Calculated properties

La6BiSb3Te2 (space group P-1, #2), neutral La-site vacancy (next to 3 Sb and 3 Te), supercell size: 36 atoms | DFT-HSE06 | electronic DOS in a window of about ±0.4 eV centered on the Fermi energy: 0.234 states/eV per atom
Zr3Fe2Si3 (space group Cmcm), Ge substituting for Si (next to 2 Fe and 7 Zr), 1 in 18 | r2SCAN+SOC | electronic DOS in a window of about ±0.4 eV centered on the Fermi energy: 0.761 states/eV per atom
Sc4RhPd2Au (space group R-3m, #166) | SG4 | electronic DOS in a window of about ±0.4 eV centered on the Fermi energy: 0.662 states/eV per atom
In2BiTe (space group R-3m, #166) | OFR2 | electronic DOS in a window of about ±0.4 eV centered on the Fermi energy: 0.430 states/eV per atom
MgHfNi4 (space group F-43m), neutral Ni-on-Mg antisite, 24-atom cell | DFT-HSE06 | electronic DOS in a window of about ±0.4 eV centered on the Fermi energy: 0.455 states/eV per atom
HfTi4N4 (space group I4/m, #87), neutral antisite Ti on the Hf sublattice, supercell size: 36 atoms | HISS | electronic DOS in a window of about ±0.4 eV centered on the Fermi energy: 0.359 states/eV per atom
IrO2 (space group P42/mnm) | optB88-vdW | electronic DOS in a window of about ±0.4 eV centered on the Fermi energy: 0.471 states/eV per atom
Pt3Ni2CuAl9 (space group P3m1, #156), Ga incorporated on the Pt sublattice (site 1 of 3), 1 of 9 replaced | DFT-r2SCAN | electronic DOS in a window of about ±0.4 eV centered on the Fermi energy: 0.189 states/eV per atom